Calculated properties

Crystal, Symmetry, System, Functional, Result, expt.
MoO₃-II, -, applied [100]–[010] shear of +4.5%, EV93, lowest photon energy hν with α ≥ 10 μm⁻¹ 3.094 eV; reflectance R at λ = 589 nm 22.13 %; refractive index at 589 nm 2.776; 589 nm extinction coefficient 0.000; refractive index at 193 nm 1.644; 193 nm extinction coefficient 0.959, unstrained MoO3 (Pnma): refractive index 2.3
Co2 Fe1 Mn3 Ni6, Pmm2, -2% biaxial strain parallel to (001), PBEsol, cell length a 3.473 angstrom; b lattice parameter 4.805 angstrom; unit-cell parameter c 7.489 angstrom; ρ 9.176 g/cm3; mean distance to the closest neighbouring atom 2.400 angstrom; minimum first-shell distance around Co 2.403 angstrom, -